First-principles data

yttrium palladium oxide Y2PdO4 (Pbca) by r²SCAN => nearest-neighbour Pd–O distance 2.04 Å, nearest-neighbour Y–O distance 2.21 Å
strontium indium tantalum oxide SrInTaO5 (C2/c) by r²SCAN => nearest-neighbour Ta–O distance 1.97 Å, nearest-neighbour In–O distance 2.03 Å, nearest-neighbour Sr–O distance 2.61 Å